We ran DFT (r2SCAN) on interstitial H in ZrN (Fm-3m) (most stable site, H next to 4 Zr and 4 N, H taken from H2 gas) (remark: not checked against measurements) and found that its solution energy E_sol excluding zero-point energy is 1.38 eV and its solution energy E_sol including zero-point energy is 1.50 eV.
We ran PBEsol on rescaled r2SCAN geometries on chlorine trapped by the aluminum vacancy in cubic AuAl2 (Fm-3m, No. 225) (Cl neighboring 4 Au and 6 Al, vacancy creation included, reference states: Cl2(g) for added Cl, elemental aluminum for removed Al) (remark: not checked against measurements) and found that its solution energy E_sol excluding zero-point energy is 1.77 eV and its solution energy with zero-point vibrational energy (ZPVE) evaluated at the r2SCAN level is 1.78 eV.
We ran rev-vdW-DF2 on r2SCAN+rVV10 geometries on one He atom in amorphous sp²-bonded BN (at one cell's lowest site, centred 3.08 Å from the nearest atom of the undisturbed glass, closest contact He to B 3.08 Å) (remark: not checked against measurements; the glass is a bond-switching model) and found that its solution energy E_sol (gas-phase reference, negative = bound) is -0.07 eV.
We ran DFT (r2SCAN) on the point defect Br_i in cubic NiAl (Pm-3m, No. 221) (ground-state configuration, Br adjacent to 4 Ni and 4 Al, for HBr reacting to give dissolved Br and free H2) (remark: not checked against measurements; the small cell strains the interstitial, raising its energy) and found that its solution energy E_sol excluding zero-point energy is 8.37 eV and its solution energy E_sol including zero-point energy is 8.38 eV.
When oxygen trapped by the copper vacancy in tetragonal CuAl2 (I4/mcm, No. 140) (O coordinated by 4 Al, vacancy formation energy included, O from H2O releasing H2, removed Cu referenced to elemental Cu) is calculated with DFT (r2SCAN) (remark: not checked against measurements), the solution energy E_sol excluding zero-point energy is -0.51 eV and the solution energy E_sol including zero-point energy is -0.73 eV.
When one Ba interstitial in carbon-doped oxide (SiCOH) with one in four bridges being CH2 (charge +1, Fermi level at the gap centre, ⟨lowest-energy site⟩ averaged over the simulation cells) is calculated with DD-PBE0 on r2SCAN geometries (remark: not checked against measurements; the glass is a bond-switching model), the insertion energy relative to an isolated Ba atom is -2.43 eV.
We ran DD-PBE0 on r2SCAN geometries on a single interstitial Co atom in a-Al2O3 (total cell charge 0, mean over cells of the lowest-energy site) (remark: not checked against measurements; a learned potential made the glass; the glass settled further in some cells; this method may prefer other sites) and found that its insertion energy relative to an isolated Co atom is -0.27 eV.
We ran HSE06 on r2SCAN geometries on a single interstitial Ga atom in a-Si4O5N2 (charge +3, Fermi level at the gap centre, ⟨lowest-energy site⟩ averaged over the simulation cells) (remark: not checked against measurements; a learned potential made the glass) and found that its insertion energy relative to an isolated Ga atom is 2.41 eV.
We ran rev-vdW-DF2 on r2SCAN+rVV10 geometries on one CH4 molecule in organosilicate glass (SiCOH) with one methyl group to each Si (modelled as Si22C22O33H66) (at one cell's lowest site, centred 2.1 Å from the nearest atom of the undisturbed glass, closest contact H to H 2.43 Å) (remark: not checked against measurements; the glass is a bond-switching model) and found that its solution energy E_sol (gas-phase reference, negative = bound) is -0.23 eV.
We ran RPBE on r2SCAN geometries on Cu on Ti's site in Ti2N (P42/mnm) (remark: not checked against measurements) and found that its defect formation energy of dissolved Cu, chemical potentials fixed by bulk Cu and bulk Ti is 3.06 eV.
When the point defect Cl_i in cubic IrAl (Pm-3m, No. 221) (most stable position, Cl coordination: 2 Al + 2 Ir, Cl source: Cl2(g)) is calculated with PBEsol on rescaled r2SCAN geometries (remark: not checked against measurements; the real crystal is probably full of vacancies, unlike this ideal one; the small cell strains the interstitial, raising its energy), the solution energy E_sol excluding zero-point energy is 7.79 eV and the solution energy with zero-point vibrational energy (ZPVE) evaluated at the r2SCAN level is 7.85 eV.
When an interstitial Cd impurity in hydrogenated silicon nitride dielectric (amorphous SiN:H, [H] = 20 at.%) (total cell charge 0, mean over cells of the lowest-energy site) is calculated with DFT (r2SCAN) (remark: not checked against measurements; the glass is a bond-switching model; the glass settled further in some cells), the E_sol vs. bulk Cd is 1.25 eV and the insertion energy relative to an isolated Cd atom is 0.18 eV.
When one He atom in a-Si2N2O (most stable location in one simulation box, center-to-nearest-atom distance in undisturbed glass: 2.48 Å, shortest contact: He···O 2.50 Å) is calculated with rev-vdW-DF2 on r2SCAN+rVV10 geometries (remark: not checked against measurements; a learned potential made the glass), the solution energy E_sol (gas-phase reference, negative = bound) is 0.11 eV.
We ran PBEsol on r2SCAN geometries on Li on Si's site in CoSi2 (Fm-3m) (remark: not checked against measurements) and found that its defect formation energy of dissolved Li, chemical potentials fixed by bulk Li and bulk Si is 1.70 eV.
When the point defect Fe_Ti in orthorhombic TiSi2 (Fddd, No. 70) is calculated with PBEsol on r2SCAN geometries (remark: not checked against measurements), the defect formation energy of dissolved Fe, chemical potentials fixed by bulk Fe and bulk Ti is 1.37 eV.
When one H2 molecule in densified amorphous SiO2 (at one cell's lowest site, centred 2.76 Å from the nearest atom of the undisturbed glass, closest contact H to O 2.47 Å) is calculated with r2SCAN+rVV10 (remark: not checked against measurements; the glass is a bond-switching model), the solution energy E_sol (gas-phase reference, negative = bound) is -0.10 eV and the zero-point energy (ZPE) contribution to the energy of solution is 0.08 eV.
When one CO2 molecule in Si28B6P4O75 glass (a borophosphosilicate with Si, B and P in the atomic proportions 14:3:2) (most stable location in one simulation box, center-to-nearest-atom distance in undisturbed glass: 2.8 Å, shortest contact: C···O 2.82 Å) is calculated with r2SCAN+rVV10 (remark: not checked against measurements; the glass is a bond-switching model), the solution energy E_sol (gas-phase reference, negative = bound) is -0.51 eV and the zero-point energy (ZPE) contribution to the energy of solution is 0.03 eV.
When the B–vacancy complex in cubic Al (Fm-3m, No. 225) (B coordinated by 5 Al, vacancy formation energy included, B from B2H6 releasing H2) is calculated with r2SCAN+rVV10 on rescaled r2SCAN geometries (remark: not checked against measurements), the solution energy E_sol excluding zero-point energy is 2.20 eV and the solution energy with zero-point vibrational energy (ZPVE) evaluated at the r2SCAN level is 1.86 eV.
When a single interstitial Mo atom in a-W36Si14N50 (geometry-optimized from the largest cavities, site average) is calculated with DFT (r2SCAN) (remark: not checked against measurements; a learned potential made the glass; the glass settled further at some sites), the E_sol vs. bulk Mo is 0.32 eV.
When F trapped at a vacancy of Ni in NiSi (Pnma) (F next to 2 Si, including the vacancy's formation, F taken from HF with release of H2, removed Ni referred to the pure element) is calculated with RPBE on rescaled r2SCAN geometries (remark: not checked against measurements), the solution energy E_sol excluding zero-point energy is 3.74 eV and the solution energy with zero-point vibrational energy (ZPVE) evaluated at the r2SCAN level is 3.68 eV.
We ran DD-PBE0 on r2SCAN geometries on a single interstitial Cu atom in a-SiO2 (charge -1, Fermi level at the gap centre, ⟨lowest-energy site⟩ averaged over the simulation cells) (remark: not checked against measurements; a learned potential made the glass) and found that its insertion energy relative to an isolated Cu atom is 2.19 eV.
We ran PBEsol on r2SCAN geometries on an extra Cu atom in amorphous GeO2 (charge +1, Fermi level at mid-gap, mean over cells' lowest sites) (remark: not checked against measurements; a learned potential made the glass) and found that its E_sol vs. bulk Cu is 0.45 eV and its insertion energy relative to an isolated Cu atom is -3.62 eV.
We ran PBE0-D3(BJ) on r2SCAN+rVV10 geometries on one Ne atom in a-SiCN:H (39 at.% H, Si36N22C28H54) (most stable location in one simulation box, center-to-nearest-atom distance in undisturbed glass: 2.54 Å, shortest contact: Ne···H 2.55 Å) (remark: not checked against measurements; the glass is a bond-switching model) and found that its solution energy E_sol (gas-phase reference, negative = bound) is -0.07 eV.
When N trapped at a vacancy of Ru in Ru2Al3 (I4/mmm) (N next to 5 Al, including the vacancy's formation, N taken from NH3 with release of H2, removed Ru referred to the pure element) is calculated with RPBE on rescaled r2SCAN geometries (remark: not checked against measurements), the solution energy E_sol excluding zero-point energy is 2.93 eV and the solution energy with zero-point vibrational energy (ZPVE) evaluated at the r2SCAN level is 2.53 eV.
We ran r2SCAN+rVV10 on one He atom in a-Ga2O3 (most stable location in one simulation box, center-to-nearest-atom distance in undisturbed glass: 2.51 Å, shortest contact: He···O 2.54 Å) (remark: not checked against measurements; a learned potential made the glass) and found that its solution energy E_sol (gas-phase reference, negative = bound) is 0.08 eV and its zero-point energy (ZPE) contribution to the energy of solution is 0.05 eV.
When a single interstitial Co atom in a-Si2N2O (charge -1, Fermi level at the gap centre, ⟨lowest-energy site⟩ averaged over the simulation cells) is calculated with PBEsol on r2SCAN geometries (remark: not checked against measurements; a learned potential made the glass; the guest binds to a flaw of the glass in some cells; the glass settled further in some cells; this method may prefer other sites), the E_sol vs. bulk Co is 2.79 eV and the insertion energy relative to an isolated Co atom is -3.04 eV.
When one N2 molecule in a-Al2SiO5 (most stable location in one simulation box, center-to-nearest-atom distance in undisturbed glass: 2.48 Å, shortest contact: N···O 2.48 Å) is calculated with rev-vdW-DF2 on r2SCAN+rVV10 geometries (remark: not checked against measurements; a learned potential made the glass), the solution energy E_sol (gas-phase reference, negative = bound) is 0.81 eV.
We ran RPBE on r2SCAN geometries on an extra Ru atom in amorphous TiN (relaxed from the largest voids, mean over sites) (remark: not checked against measurements; a learned potential made the glass; the glass settled further at some sites) and found that its E_sol vs. bulk Ru is 1.08 eV.
We ran optB86b-vdW on r2SCAN geometries on the point defect Ru_i in cubic TaC (Fm-3m, No. 225) (remark: not checked against measurements) and found that its impurity formation energy of Ru with μ_Ru = E_bulk(Ru) is 8.95 eV.
When one Ne atom in a-ZrO2 (most stable location in one simulation box, center-to-nearest-atom distance in undisturbed glass: 2.37 Å, shortest contact: Ne···O 2.44 Å) is calculated with PBE0-D3(BJ) on r2SCAN+rVV10 geometries (remark: not checked against measurements; a learned potential made the glass), the solution energy E_sol (gas-phase reference, negative = bound) is 0.40 eV.
When one H2O molecule in a-Si:H with 10 at.% H (H12Si108 model) (min.-energy site, 1 cell, d(center–nearest atom) = 2.54 Å in pristine glass, min. contact d(H···H) = 1.83 Å) is calculated with PBE0-D3(BJ) on r2SCAN+rVV10 geometries (remark: not checked against measurements; a learned potential made the glass; for the intact gas, which may also react with the glass), the solution energy E_sol (gas-phase reference, negative = bound) is -0.62 eV.
We ran optB86b-vdW on r2SCAN geometries on the point defect Ni_N in trigonal Nb2N (P-31m, No. 162) (most favorable crystallographically distinct site) (remark: not checked against measurements) and found that its heat of solution of nickel (references: bulk Ni, N2) is 5.46 eV.